When Bi adatom on free-standing monovacancy graphene (one C atom missing) (as adsorbed) is calculated with r2SCAN+rVV10 (remark: this method missed its lab check), the distance from the sheet's mid-plane is 1.75 Å. When one Sn atom on free-standing monolayer 1H-MoSe2 with two Se vacancies, one in each face and as close as they can be (at the transition state for passing through) is calculated with r2SCAN+rVV10, the distance from the sheet's mid-plane is 1.13 Å, the Bader charge of Sn is 0.05 e, the Hirshfeld moment of Sn is 0.00 μB, the net spin moment is 0 μB, the shortest Sn-Mo distance is 2.61 Å and the deformation energy of the sheet is 4.03 eV. When one Ar atom on free-standing monolayer h-BN with a divacancy (physisorbed) is calculated with r2SCAN+rVV10, the distance from the sheet's mid-plane is 3.12 Å, the lateral distance from the defect's centre is 0.09 Å, the Bader charge of Ar is -0.01 e, the shortest distance from the guest Ar to the sheet's B is 3.58 Å, the shortest distance from the guest Ar to the sheet's N is 3.62 Å and the largest displacement of an atom of the sheet is 0.04 Å. When Zn single atom on pristine 1H-phase NbS₂ monolayer, free-standing (as adsorbed) is calculated with rev-vdW-DF2 (remark: the same calculation in r2SCAN+rVV10 missed its lab check), the distance from the sheet's mid-plane is 2.78 Å. We ran r2SCAN+rVV10 on a single phosphorus atom on an unsupported h-BN monolayer missing one boron atom (at the saddle point for passage through the sheet) and found that its distance from the sheet's mid-plane is 0.13 Å, its Bader charge of P is 2.10 e, its magnetic moment in the PAW sphere of P is 0.05 μB, its shortest distance from the guest P to the sheet's N is 1.65 Å, its largest displacement of an atom of the sheet is 0.82 Å and its deformation energy of the sheet is 0.52 eV. When single Pb adatom on a free-standing pristine 1T-PtSe₂ monolayer (TS for passing through the sheet) is calculated with r2SCAN+rVV10, the distance from the sheet's mid-plane is 0.04 Å, the Bader charge of Pb is 0.89 e, the Hirshfeld moment of Pb is 0.00 μB, the net spin moment is 0 μB, the shortest Pb-Pt distance is 2.60 Å and the shortest Pb-Se distance is 2.70 Å. When a single Pd adatom on freestanding monolayer graphene with a divacancy edged by 4 alternating N and O dopants (TS for passing through the sheet) is calculated with r2SCAN+rVV10, the distance from the sheet's mid-plane is 1.15 Å, the Bader charge of Pd is 0.58 e, the shortest Pd-N distance is 2.05 Å and the deformation energy of the sheet is 0.34 eV. When In/1H-MoSe₂ free-standing monolayer with one Se2 double vacancy, both Se atoms of a column removed (one In atom) (TS for passing through the sheet) is calculated with r2SCAN+rVV10 (remark: the top is a crossing of two electronic states), the distance from the sheet's mid-plane is 1.68 Å, the Bader charge of In is 0.35 e, the Hirshfeld moment of In is 0.00 μB, the net spin moment is 1 μB, the shortest In-Mo distance is 2.66 Å and the deformation energy of the sheet is 3.36 eV.